{"compound": "ordered GeCdSe0.5Te1.5", "space_group": "No. 47", "method": "PET-OMat-S (machine-learned potential)", "lowest optical phonon at the zone centre (negative if imaginary) [cm⁻¹]": -116.9}
{"compound": "Ti3AgS3", "space_group": "No. 194", "method": "PET-MAD-S 1.6 (machine-learned potential)", "lowest optical phonon at the zone centre (negative if imaginary) [cm⁻¹]": -64.55}
{"compound": "TaAs", "space_group": "No. 109", "system": "-1.5% equibiaxial strain in (001)", "method": "DFT (LDA)", "lowest optical phonon at the zone centre (negative if imaginary) [cm⁻¹]": 128.6}
{"compound": "ordered Sc0.25Ga0.25Al0.5N", "space_group": "No. 111", "method": "DFT-PBEsol", "lowest optical phonon at the zone centre (negative if imaginary) [cm⁻¹]": 206.7, "mean electronic relative permittivity": 5.705}
{"compound": "Li2SbNbO6", "space_group": "R-3", "system": "-0.75% uniaxial strain along [0001]", "method": "MACE-MPA-0 (machine-learned potential)", "lowest optical phonon at the zone centre (negative if imaginary) [cm⁻¹]": 136.2}
{"compound": "ordered In0.5Al0.5As0.5Sb0.5", "space_group": "No. 25", "method": "DFT-PBE", "lowest optical phonon at the zone centre (negative if imaginary) [cm⁻¹]": 57.82}
{"compound": "hcp Zn", "space_group": "No. 194", "system": "+2.25% equibiaxial strain in (11-20)", "method": "DFT-r2SCAN", "lowest optical phonon at the zone centre (negative if imaginary) [cm⁻¹]": 69.03}
{"compound": "WS2", "system": "two-dimensional (2D) nanosheet, biaxially strained in plane by +1%", "method": "PET-MAD-S 1.6 (machine-learned potential)", "lowest optical phonon at the zone centre (negative if imaginary) [cm⁻¹]": 257.6}